DFT results

When SnSb₄Se₇ (P3̄m1, no. 164) is calculated with r2SCAN+rVV10, the B_0 is 38 GPa.
We ran MACE-MPA-0 (machine-learned potential) on PuIr₃B₂ (P6/mmm, no. 191) and found that its B_0 is 277 GPa.
When Y2Ag2MgGa2 (P1) (P1 order) is calculated with PET-OMat-S (machine-learned potential), the B_0 is 67 GPa.
We ran PET-MAD-S 1.6 (machine-learned potential) on Ga₇N₅P₂ (I4̄m2, no. 119) and found that its B_0 is 144 GPa.
When ScZr2Ag3Al3 (Amm2) is calculated with PET-MAD-S 1.6 (machine-learned potential), the B_0 is 104 GPa.
We ran PET-OMat-S (machine-learned potential) on Tm₃PbB (Pm3̄m, no. 221) and found that its B_0 is 66 GPa.
When Sc₂CuAl₃ (P3m1, no. 156) (in the unit cell of Sc₂CuGa₃) is calculated with DFT-r2SCAN, the B_0 is 103 GPa.
When ZrCo5 (F-43m) is calculated with DFT-PBEsol, the B_0 is 207 GPa.
When Ni₃Pd (Imm2, no. 44) is calculated with EAM (force field), the B_0 is 145 GPa.
When Zr₃SiP (Cmcm, no. 63) is calculated with PET-MAD-S 1.6 (machine-learned potential) (remark: doubtful: it relaxed to a cell whose proportions differ from the given one's by over 8%), the B_0 is 119 GPa.
We ran DFT-PBEsol on Cs₂Te₅ (C2/m, no. 12) and found that its B_0 is 19 GPa.
We ran MACE-MPA-0 (machine-learned potential) on RbCdSbCl₆ (P312, no. 149) and found that its B_0 is 11 GPa.
We ran PET-OMat-S (machine-learned potential) on CdGa₂S₂Se₂ (P1, no. 1) (in the unit cell of MnGa₂S₂Se₂) and found that its B_0 is 43 GPa.
When ScV₂B₆ (P6₃/mmc, no. 194) is calculated with PET-OMat-S (machine-learned potential), the B_0 is 242 GPa.
When Ag₂CaCl₄ (C2/m, no. 12) (in the unit cell of Ag₂CaBr₄) is calculated with GFN1-xTB (tight binding), the B_0 is 9 GPa.
When Mo₃Pt₅ (P4/mmm, no. 123) is calculated with PET-OMat-S (machine-learned potential), the B_0 is 242 GPa.